Computed values

According to PET-OMat-S (machine-learned potential), ZrNiGa (P63/mmc) has a mean atomic volume of 16 Å^3/atom.